Within DFT-r2SCAN, Si: the Si(001) surface with 1 B and 3 Ge added, and 1 Si removed, structure 76ca84 is found to have an energy from the start of -0.52 eV.